First-principles data

At the DFT-r2SCAN level, Al5GaSn (P4/mmm) shows a formation energy of 0.2 eV/atom.
At the r2SCAN+D3(BJ) level, AuPS2 (Pm, no. 6) shows a formation energy of -0.2 eV/atom.
According to WC, gallium vanadate (GaVO4) (C2/m, no. 12) has a formation energy of -2.2 eV/atom.
At the TM level, Pb2GeSn (R-3m, no. 166) shows a formation energy of 0.3 eV/atom.
At the PBEsol+D3(BJ) level, Hg4CdSTe4 (Imm2, no. 44) shows a formation energy of -0.1 eV/atom.
At the optB86b-vdW level, Ga2RuV5 (P-4m2, no. 115) shows a formation energy of -0.3 eV/atom.
At the TM level, Sc3Sb2Se (P-3m1, no. 164) shows a formation energy of -1.2 eV/atom.
At the RPA@r2SCAN level, MgZn2SSe2 (P3m1) shows a formation energy of -1.0 eV/atom.
According to r2SCAN+D3(BJ)-ATM, ScBa2O3F (P4/nmm, no. 129) (remark: doubtful: it includes the strain energy of another functional's geometry) has a formation energy of -3.6 eV/atom.
According to BEEF-vdW, Ga2CuAgSe4 (I-42m, no. 121) has a formation energy of -0.4 eV/atom.
At the PET-MAD-S 1.6 (machine-learned potential) level, PdKCsCl4 (Pmmm, no. 47) shows a formation energy of -1.6 eV/atom.
At the DFT-PBEsol level, Ba2InTaO6 (Fm-3m) shows a formation energy of -2.8 eV/atom.